Formula  Space group  Case  Method  Remark  Computed Eg^dir [eV]
MgHgZnCdTe4  Cm  -2% biaxial strain in the (010) plane  DD-PBE0  -  1.298
Zn₂SnGeAs₄  I-4  -  HSE06  -  0.877
CsO₄Br  F-43m  in the CsO₄Cl lattice  r2SCAN  -  3.860
Sn₂CAs₄  Aea2  -  HSE06  doubtful  0.808